Calculated properties

According to r2SCAN, Lu3Ni2PdPb3 (P-62m) has an electronic density of states near the Fermi level (within about 0.4 eV) of 0.427 states/eV per atom and a mixing energy relative to LuNiPb and LuPdPb in the P-62m structure of 27.99 meV/atom. According to rVV10, the point defect Nb_Ta in TaHf2S4Te2 (P3m1, #156) (sublattice concentration 1/4) has an electronic density of states near the Fermi level (within about 0.4 eV) of 0.391 states/eV per atom. At the HSE06 level, the point defect Hf_i⁰ in Mo2TiHfN2 (Pm, #6) (periodic cell with 24 atoms) (remark: doubtful: the average over energy may be far from the value at the Fermi level itself, and can even change the other way) shows an electronic density of states near the Fermi level (within about 0.4 eV) of 0.326 states/eV per atom. According to r2SCAN, ZrHf5Sc2N8 (I4/mmm, #139) has an electronic density of states near the Fermi level (within about 0.4 eV) of 0.277 states/eV per atom and a mixing energy relative to ScZr3N4 and ScHf3N4 in the Pm-3m structure of -2.598 meV/atom. At the r2SCAN+SOC level, Zr substituting for Sn in NiAs-type IrSn (P63/mmc) (4.17% Zr) shows an electronic density of states near the Fermi level (within about 0.4 eV) of 0.448 states/eV per atom. At the PBEsol level, MnCo2Sn (Fm-3m) shows an electronic density of states near the Fermi level (within about 0.4 eV) of 0.450 states/eV per atom, a spin polarisation of the electronic states near the Fermi level of 48.94 % and a maximum site-projected spin moment of 3.146 μ_B. Measurements on MnCo2Sn (Fm-3m) find an ordered moment of 4 μB (L2_1, for Mn). According to HSE06, a neutral Ru vacancy (8-fold site) in Hf3Ru4Al (R-3m) (32-atom cell) has an electronic density of states near the Fermi level (within about 0.4 eV) of 0.290 states/eV per atom. According to LAK, the point defect Sc_Ti in Al4TaTi (Cmcm, #63) (sublattice concentration 1/6) has an electronic density of states near the Fermi level (within about 0.4 eV) of 0.370 states/eV per atom.